Simulation summary

Ba2MgB6O12 (#148) / r²SCAN / bulk modulus B_0 68 GPa